formula & space group & system & functional & remark & result \\
\hline
m-HfO$_2$ ($\bar{1}$11) slab in vacuum (P21/c, 5 cation layers) & - & with 2 H2O taken up on each face per 44 Å² cell & LDA on r2SCAN+rVV10 geometries & not checked against measurements & energy relative to the bulk monoclinic (P21/c) phase and free H2O at 0 K 32.0 meV per cation \\
Si-doped wurtzite GaN with Si on 12.5% of cation sites and charge-compensating vacancies on 4.17% of cation sites & - & stress-free, one quasi-random Ga40Si6N48 cell & LDA & not checked against measurements & static permittivity perpendicular to c (at fixed strain) 9.74; static permittivity along c (at fixed strain) 10.74 \\
amorphous form of InGaZnO$_4$ & - & O atom (bonded to 2 In and 2 Zn at 1.97 to 2.19 Å), defect-free, quenched sample 1 & r²SCAN & such values missed their lab check; a learned potential made the glass & quadrupole coupling C_Q of ¹⁷O -2.95 MHz; field-gradient asymmetry η 0.10 \\
Si(100)-(2×1), with one Cl on each dimer atom & - & etch step (*Si)2(*SiCl)SiCl + HF(g) → (*Si)2SiClF + *SiHCl (HF breaking the Si-Si dimer bond), 1.18 nm² cell & rev-vdW-DF2//r2SCAN+rVV10 & r2SCAN+rVV10 missed its lab check on barriers & activation barrier (from the adsorbed state) 1.57 eV; transition-state energy (relative to the separated reactants) 1.43 eV; reverse barrier 1.90 eV \\
gas-phase reaction In(OEt)3 + NH3 → In(NH2)(OEt)2 + EtOH & - & - & r2SCAN-D4//PBE0-D3(BJ) & not checked against measurements; the saddle lies below the separated products; the reactants first form a complex; the barrier from the reactants' complex may be much higher & activation enthalpy at 298 K (one step, from separated reactants) -48.1 kJ/mol \\
non-polar orthorhombic (Pbcn) HfO2 with uncompensated vacancies on 4.69% of the O sites & - & stress-free, Hf32O61 cell & r²SCAN & not checked against measurements & shortest edge of the pseudocubic cell 4.928 Å; middle edge of the pseudocubic cell 5.191 Å; longest edge of the pseudocubic cell 5.685 Å \\
Sn segregant at the Al-terminated Cu(111)/α-Al$_2$O$_3$(0001) coincidence interface & - & one solute atom per 0.72 nm², matched at 13:4 surface cells, rotated by 13.9°, Al2O3 strained by -4.2% and -4.2% & PBEsol & not checked against measurements; an idealized interface, with no sites tried inside the Al2O3; the cell's two interfaces act on each other across the thin layer & segregation energy from a substitutional site in bulk Cu (negative if bound) (most stable site) -0.75 eV \\
decomposition of surface-bound SiClF$_3$ to SiF$_3$* and Cl* on Ru/Si-terminated CsCl-type RuSi (110) & - & - & optB88-vdW//rev-vdW-DF2 & not checked against measurements & reaction energy (each species adsorbed separately) -0.63 eV \\
CoSi & #198 & substitutional indium on the cobalt site (In$_\text{Co}$) & LAK + defect scattering theory & not checked against measurements; only the initial slope, as a whole at.% may add far less; may not be converged with the cell's size & residual resistivity in the dilute limit 1990 μΩ cm per at.% \\
O$_2$ interstitial in amorphous In-Ga oxide with a cation ratio of In:Ga = 1:1 & - & at a site beside a void where it rests at charge 0 as a triplet O2 molecule, with O bonded to no metal, and O bonded to no metal, Fermi level at the conduction band minimum, against O2 gas & HSE06 (relaxed in HSE06) & a learned potential made the glass; not checked against measurements, and a related check on crystals missed; without dispersion; one site in one model & formation energy (charge 0) 1.26 eV; formation energy (charge -1) 0.68 eV \\
Td-NbIrTe4 & Pmn21 & r2SCAN structure, axes a < b < c & PBEsol & without dispersion, so weakly bound layers or chains may lie too far apart & ballistic conductance per area (across the (111) plane) 0.0847 ×10¹⁵ S/m² \\
Si(OEt)4 adsorbed on α-cristobalite SiO2(101) with 4.9 single silanols per nm² & - & coverage 0.61 per nm², intact & r2SCAN+rVV10 & this method missed its lab check & adsorption energy (negative if bound) -1.34 eV \\
Al on Hf's site in a stack of amorphous HfO2 between TiN(001) electrodes with 5.2 more O per nm² & - & 3.1 Å from the electrode's outer plane at interface 1, in the amorphous HfO2, at a site bonded to 1 N + 7 O, 8.6×10¹³ per cm² & HSE06 & one site in one model; the defect moves or rebonds away from this site; includes a wider rearrangement of the stack; a hybrid's energy for a metal is a doubtful reference; not checked against measurements & formation energy at the electrode's Fermi level (against fcc Al and hcp Hf) 1.92 eV \\
Cl-terminated Ge(110) & - & reaction H(g) + Cl* → HCl(g) (abstraction by a radical) at a surface Ge atom, 1.36 nm² cell & HSE06-D3(BJ)//r2SCAN+rVV10 with a CCSD(T) cluster correction & r2SCAN+rVV10 missed its lab check on barriers; includes the strain of a crowded layer & activation barrier (from the adsorbed state) 0.16 eV; transition-state energy (relative to the separated reactants) 0.19 eV \\
(110) 180° domain wall in tetragonal BaTiO$_3$ & - & at -2% biaxial strain across the polar axis & r2SCAN+rVV10 & not checked against measurements & theoretical band gap (of a single domain, on the supercell's k-mesh) 2.33 eV; theoretical band gap (with the walls, on the supercell's k-mesh) 2.32 eV; valence band edge relative to a single domain's 0.00 eV; conduction band edge relative to a single domain's -0.01 eV \\
CF$_2$ on clean β-Mo$_2$N(001) & - & coverage 0.69 per nm², reacted: split into CF (on Mo) and F (on Mo), 1 C-F bond opened & rev-vdW-DF2 & the same calculation in r2SCAN+rVV10 missed its lab check; the surface is metastable, as it has a lower form; other products may be lower & reactive adsorption energy from the gas (negative if exothermic) -4.84 eV \\
the gas-phase reaction HN(CH3)2 + Si(OH)(OSiH3)3 → H2O + Si(OSiH3)3(N(CH3)2) & - & second reactant: a molecular model of a lone silanol; surface modeled: silica & PW6B95-D3(BJ)//ωB97X-D3(BJ) & not checked against measurements & transition-state enthalpy at 298 K (relative to the separated reactants, singlet path, step 1 of 2) 86.5 kJ/mol \\
W(110) (clean surface) & - & C atom (bonded to H, N and C, and to 2 W of the surface) of intact adsorbed pyridine, coverage 0.88 per nm² & PBEsol ΔSCF on r2SCAN+rVV10 geometries & its lab check passed, but had no case like this & core-level C 1s binding energy (from the Fermi level, calibrated to one measured line) 285.35 eV \\
non-crystalline In–Ga–Zn oxide with [In]:[Ga]:[Zn] = 3:1:1 & - & O atom (bonded to 3 In and 1 Zn; 2.89 Å from the defect) at interstitial H (charge -1; as H on metal; nearest metals Zn at 1.7 Å, In at 1.9 Å, Zn at 2.5 Å, Ga at 3.0 Å and In at 3.1 Å) & HSE06 on r2SCAN geometries & such values missed their lab check; a learned potential made the glass; usually not the lowest form at this charge & quadrupole coupling C_Q of ¹⁷O 3.89 MHz \\
Ir(CH$_2$CHCH$_2$)(CO)$_2$* → Ir(CH$_2$CHCH$_2$)(CO)* + CO* on Ir(111) & - & - & harmonic transition-state theory on optB88-vdW//rev-vdW-DF2 & the same calculation in rev-vdW-DF2 missed its lab check on barriers & log10 of the forward rate constant in s⁻¹ (200 °C) 10.5; log10 of the forward rate constant in s⁻¹ (300 °C) 11.0; log10 of the forward rate constant in s⁻¹ (400 °C) 11.3; log10 of the backward rate constant in s⁻¹ (300 °C, per site at unit coverages) 7.6 \\
amorphous Si$_3$N$_4$, surface groups: 4.3 NH$_2$/nm² + 4.3 NH/nm² & - & reaction N-H* + Ru(EtCp)(dmpd) → N-Ru(EtCp)* + Hdmpd (Ru(EtCp)(dmpd) = (2,4-dimethylpentadienyl)(ethylcyclopentadienyl)ruthenium) at a full inhibitor layer of acetic acid (bound by AcOH + NH2* → C2H3O2* + NH3; 4.3 per nm²), 1.16 nm² cell & r2SCAN+rVV10 & not checked against measurements; its edge-sharing tetrahedra may be unusually reactive; one patch of a glass that a learned potential made; the slab has a lower form & reaction energy (from the separated reactants to the adsorbed products) 0.46 eV; reaction energy (from the separated reactants to the separated products) 1.58 eV \\
non-crystalline In–Ga–Zn oxide with [In]:[Ga]:[Zn] = 2:1:1 & - & In atom (bonded to 5 O; 3.12 Å from the defect) at interstitial H (charge -1; as H on metal; nearest metals Ga at 1.9 Å, In at 2.0 Å, Zn at 2.5 Å, In at 3.0 Å and In at 3.1 Å) & r²SCAN & such values missed their lab check, which had only other elements; a learned potential made the glass; usually not the lowest form at this charge & quadrupole coupling C_Q of ¹¹⁵In 179 MHz; field-gradient asymmetry η 0.81 \\
the aqueous oxidation of the Si-Si bond of SiH3-SiH3 (a cluster model of silicon) by peracetic acid & - & 3 further explicit waters, etchant at 1 mol/L, one-step oxidation & PBE0-D3(BJ)/SMD//B3LYP-D4 & this method missed its lab check; the change with temperature is unreliable & log10 of the Eyring rate per bond in s⁻¹ (80 °C, 1 mol/L of etchant) -3.9 \\
second transition state for In–P bond breaking in aqueous InP etching by H2O with the aid of NH$_3$ (cluster model In(OH)$_2$(H$_2$O)-PH$_2$) & - & 3 further explicit waters, etchant at 1 mol/L, hydrolysis; at this point: In-P breaks & B3LYP-D4/C-PCM & - & In-P distance (bond to the leaving group) 3.427 Å; magnitude of the imaginary frequency 37 cm-1 \\
the gas-phase ion-pair formation e⁻ + GaH2Et → GaHEt⁺ + H⁻ + e⁻ & - & - & ωB97M-V//ωB97X-D3(BJ) & not checked against measurements & thermochemical threshold energy at 0 K 8.93 eV \\
4H-CSi & #186 & substitutional iron on the carbon site (Fe$_\text{C}$), 4H polytype, quasi-cubic (k) C site, neutral, Fe relaxed off the site, like an interstitial beside a vacancy, 1e20 defects/cm³, averaged over directions & r2SCAN + T-matrix and Boltzmann transport & this method missed its lab check & lattice thermal conductivity at 200 K 252 W/(m K); lattice thermal conductivity at 400 K 112 W/(m K); lattice thermal conductivity at 600 K 78.6 W/(m K) \\
CH3 adsorbed on Al-terminated θ-CuAl2(001) precovered with 4.1 CH3 per nm² & - & 1.46 nm² cell & rev-vdW-DF2 & this method missed its lab check on clean surfaces; the surface itself rearranges & adsorption energy (negative if bound) -2.29 eV; change in adsorption energy from the clean surface (positive if weaker) -0.02 eV \\
pristine InP (110) facet & - & Cl atom (bonded to In of the surface) of the adsorbed product of the step MoO2Cl2 → MoO2Cl* + Cl*, coverage 0.68 per nm² & HSE06 ΔSCF on r2SCAN+rVV10 geometries & not checked against measurements; the product may have lower forms & core-level Cl 2p3/2 binding-energy shift (relative to Cl bonded to Mo in gaseous MoO2Cl2) -4.00 eV \\
interstitial H at the (110) twin boundary in MnP-type NiSi & - & 1.47 solute atoms per nm² & PBEsol + Landauer transport & the same calculation in r2SCAN missed its lab check on pure metals' clean boundaries & specific resistance added to the clean boundary's 0.010 fΩ m²; specific resistance 1.16 fΩ m²; mean electron reflection probability 41.6 %; Landauer conductance per area 0.3602 ×10¹⁵ S/m² \\
aqueous species Sn(OH)$_5$(H$_2$O)⁻ & - & octahedral, singlet & ωB97M-V/SMD//B3LYP-D4 with 12 explicit outer waters & - & mean total intrinsic atomic orbital charge on the outer waters -0.41 e \\
Mo atom inserted into amorphous Si$_2$N$_2$O & - & mean over cells' lowest sites & r2SCAN+rVV10 on r2SCAN geometries & not checked against measurements; a learned potential made the glass; the guest binds to a flaw of the glass in some cells & transition level above valence band (+2/+1) 0.65 eV; transition level above valence band (+1/0) 1.46 eV \\
bare Ru(0001) slab & - & reaction Ru(EtCp)2 → C14H17Ru* + H* (by C-H scission; Ru(EtCp)2 = bis(ethylcyclopentadienyl)ruthenium) at a full inhibitor layer of trimethoxy(propyl)silane (bound by Si(nPr)(OMe)3 → SiC6H15O3* + ½ H2; 1.9 per nm²), 1.57 nm² cell & optB88-vdW//r2SCAN+rVV10 & not checked against measurements & reaction energy (from the separated reactants to the adsorbed products) 0.04 eV \\